{"formula": "an isolated pair of neutral Y atoms", "case": "lowest electronic state found", "xc": "scalar-relativistic r2SCAN", "HOMO eigenvalue at an interatomic distance of 0.7 Å [eV]": -4.36, "HOMO eigenvalue at an interatomic distance of 0.8 Å [eV]": -3.89, "HOMO eigenvalue at an interatomic distance of 0.9 Å [eV]": -4.16, "HOMO eigenvalue at an interatomic distance of 1 Å [eV]": -4.62, "HOMO eigenvalue at an interatomic distance of 1.1 Å [eV]": -4.40, "HOMO eigenvalue at an interatomic distance of 1.2 Å [eV]": -4.28}
{"formula": "an isolated pair of neutral N and P atoms", "case": "lowest electronic state found", "xc": "scalar-relativistic r2SCAN", "HOMO eigenvalue at an interatomic distance of 0.8 Å [eV]": -3.26, "HOMO eigenvalue at an interatomic distance of 0.9 Å [eV]": -4.93, "HOMO eigenvalue at an interatomic distance of 1 Å [eV]": -6.15, "HOMO eigenvalue at an interatomic distance of 1.1 Å [eV]": -6.90, "HOMO eigenvalue at an interatomic distance of 1.2 Å [eV]": -7.39, "HOMO eigenvalue at an interatomic distance of 1.3 Å [eV]": -7.72}
{"formula": "two-atom system of uncharged Rb and Cd in free space", "case": "lowest-energy electronic solution found", "xc": "scalar-relativistic r2SCAN", "HOMO eigenvalue at an interatomic distance of 3.5 Å [eV]": -2.46}
{"formula": "two-atom system of uncharged P and In in free space", "case": "lowest-energy electronic solution found", "xc": "scalar-relativistic r2SCAN", "HOMO eigenvalue at an interatomic distance of 0.25 Å [eV]": -7.60, "HOMO eigenvalue at an interatomic distance of 0.3 Å [eV]": -7.47, "HOMO eigenvalue at an interatomic distance of 0.35 Å [eV]": -5.07, "HOMO eigenvalue at an interatomic distance of 0.4 Å [eV]": -1.83, "HOMO eigenvalue at an interatomic distance of 0.45 Å [eV]": -1.43, "HOMO eigenvalue at an interatomic distance of 0.5 Å [eV]": -1.78}
{"formula": "two-atom system of uncharged F and Ca in free space", "case": "lowest-energy electronic solution found", "xc": "scalar-relativistic r2SCAN", "HOMO eigenvalue at an interatomic distance of 0.4 Å [eV]": -3.63, "HOMO eigenvalue at an interatomic distance of 0.45 Å [eV]": -3.58, "HOMO eigenvalue at an interatomic distance of 0.5 Å [eV]": -3.28, "HOMO eigenvalue at an interatomic distance of 0.6 Å [eV]": -2.83, "HOMO eigenvalue at an interatomic distance of 0.7 Å [eV]": -2.74, "HOMO eigenvalue at an interatomic distance of 0.8 Å [eV]": -2.60}
{"formula": "an isolated pair of neutral C and Pd atoms", "case": "lowest electronic state found", "xc": "scalar-relativistic r2SCAN", "HOMO eigenvalue at an interatomic distance of 0.15 Å [eV]": -6.05, "HOMO eigenvalue at an interatomic distance of 0.2 Å [eV]": -4.23, "HOMO eigenvalue at an interatomic distance of 0.25 Å [eV]": -4.19, "HOMO eigenvalue at an interatomic distance of 0.3 Å [eV]": -4.23, "HOMO eigenvalue at an interatomic distance of 0.35 Å [eV]": -4.41, "HOMO eigenvalue at an interatomic distance of 0.4 Å [eV]": -4.56}
{"formula": "two-atom system of uncharged Cl and Ba in free space", "case": "lowest-energy electronic solution found", "xc": "scalar-relativistic r2SCAN", "HOMO eigenvalue at an interatomic distance of 0.25 Å [eV]": -3.57, "HOMO eigenvalue at an interatomic distance of 0.3 Å [eV]": -3.85, "HOMO eigenvalue at an interatomic distance of 0.35 Å [eV]": -3.81, "HOMO eigenvalue at an interatomic distance of 0.4 Å [eV]": -3.80, "HOMO eigenvalue at an interatomic distance of 0.45 Å [eV]": -4.58, "HOMO eigenvalue at an interatomic distance of 0.5 Å [eV]": -4.00}
{"formula": "two-atom system of uncharged C and La in free space", "case": "lowest-energy electronic solution found", "xc": "scalar-relativistic r2SCAN", "HOMO eigenvalue at an interatomic distance of 1 Å [eV]": -2.63, "HOMO eigenvalue at an interatomic distance of 1.1 Å [eV]": -2.62, "HOMO eigenvalue at an interatomic distance of 1.2 Å [eV]": -2.65, "HOMO eigenvalue at an interatomic distance of 1.3 Å [eV]": -3.16, "HOMO eigenvalue at an interatomic distance of 1.4 Å [eV]": -3.38, "HOMO eigenvalue at an interatomic distance of 1.5 Å [eV]": -3.43}